First-principles data

a Mo vacancy near the interface of amorphous HfO2 on monolayer MoS2 (distance 3.0 Å from interface 1 into the MoS2 monolayer, site bonded to 6 S atoms) was studied in TASK (remark: one site in one model; includes a wider rearrangement of the stack; the carrier is trapped on other atoms nearby; not converged with the cell's size; the same calculation in HSE06 missed its lab check), where its effective electron correlation energy, U_eff, of the defect in charge state +3 equals 0.53 eV, its effective electron correlation energy, U_eff, of the defect in charge state +2 equals 0.21 eV, its effective electron correlation energy, U_eff, of the defect in charge state +1 equals 0.42 eV, its effective electron correlation energy, U_eff, of the defect in charge state 0 equals -0.06 eV and its effective electron correlation energy, U_eff, of the defect in charge state -1 equals 0.18 eV. the first transition state in the aqueous cleavage of the Si-Si bond of Si(SiH3)2F-SiH3 (a cluster model of silicon) by water (helped by H3PO4) (3 further explicit waters, etchant at 1 mol/L, associative path; at this point: Si-O forms and 2 H transfers) was studied in ωB97M-V/SMD//B3LYP-D4, where its Si-Si WBO (bond to leaving group) equals 0.95, its net atomic charge of the silicon centre from intrinsic atomic orbitals equals 0.55 e, its partial charge on the leaving silicon from intrinsic atomic orbital analysis equals 0.37 e and its Wiberg index of the developing Si···O bond equals 0.48.